DFT results

NiFeMn (110) [#107], 5.2-Å-thick slab by MEAM (force field) -> surface energy σ 1.96 J m-2
BiSnSbTe4 [#160], neutral Te(i), 28-atom cell, chemical potentials of the pure elements by LDA (remark: doubtful: it includes the strain energy of another functional's geometry) -> E_form 1.69 eV
M-yttrium orthotantalate (010) [#15], 16.6-Å-thick slab by PBE -> ionisation energy 7.08 eV
WO2 [P63/mmc] by HSE06@PBE -> calculated widest DOS gap near the Fermi level EF 1.842 eV, calculated energy gap between occupied and unoccupied states 1.842 eV
ilmenite-type sodium bismuthate(V) by r2SCAN+rVV10 -> formation enthalpy -1.32 eV per atom
TaSn3Se8 [P2/m] by PBE+D3(BJ) -> average spacing between neighboring layers 5.988 Å
Ta3Si3C5 [Cm] by PBE -> near-Fermi-level density of states (DOS, window half-width ≈ 0.4 eV) 0.185 states/eV per atom
Ti2AlC MAX phase [P63/mmc], neutral Ti vacancy, 32-atom cell by PBE -> near-Fermi-level density of states (DOS, window half-width ≈ 0.4 eV) 0.547 states/eV per atom
La3Pb7 [Cmmm], (100) surface, 7.1 Å film by PBEsol -> surface energy σ 0.81 J m-2
Zn2MgO3 [#146] by PBE+D3(BJ) (remark: doubtful: it includes the strain energy of another functional's geometry) -> formation enthalpy -1.81 eV per atom
ilmenite magnesium metastannate, neutral Mg(Sn), 40-atom cell, chemical potentials of the pure elements by PBE (remark: doubtful: it includes the strain energy of another functional's geometry) -> E_form 1.58 eV
Zr3CN2 (001) [#139], 20.8-Å-thick slab by PBE -> near-Fermi-level density of states (DOS, window half-width ≈ 0.2 eV) 0.253 states/eV per atom
Si4GeC [#6], Ga(Si) (site 7 of 8), 1 out of 24 by MACE-MPA-0 (machine-learned potential) -> ΔE_sub -0.47 eV
CoNiGeSi [P21], (001) surface, 9.0 Å film by PBEsol -> electron work function 4.70 eV
MgPbZr2S6 [Pm] by HSE06@PBE -> calculated widest DOS gap near the Fermi level EF 2.531 eV, calculated energy gap between occupied and unoccupied states 2.531 eV
AlCuAg2 [#156] by PBE (remark: doubtful: it includes the strain energy of another functional's geometry) -> formation enthalpy -0.01 eV per atom
Al3InN4 [#8], neutral H(i), 32-atom supercell by PBEsol -> maximum change in position of a host atom 0.832 Å
TaHf2C3 [#12] by PBEsol -> lattice parameter along the a axis 14.03 Å, lattice parameter b 3.217 Å, cell length c 6.448 Å, crystal density 13.46 g/cc, average nearest-neighbor distance 2.251 Å, interaxial angle β in the conventional cell 103.4 deg
GeSi2N4 [#122] by HSE06@PBE -> calculated VBM–CBM gap 4.83 eV
HgCdSeTe [#160], In(Cd), 1 out of 7 by PBEsol -> ΔE_sub 0.61 eV
γ-indium(II) selenide, freestanding sheet, 1 layer thick by r2SCAN+D3(BJ) -> calculated direct gap Eg,dir 2.108 eV; vs expt.: bulk InSe (rhombohedral, R3m): smallest direct gap 1.35 eV
Al3B2P5 (100) [#44], 5.4-Å-thick slab by HSE06@PBE -> calculated direct gap Eg,dir 0.750 eV
AlCo2Ta (110) [#123], 3.9-Å-thick slab by PBEsol -> calculated VBM–CBM gap 0.00 eV
Al4Ga2PAs5 [#156] by r2SCAN -> calculated widest DOS gap near the Fermi level EF 1.477 eV, calculated energy gap between occupied and unoccupied states 1.477 eV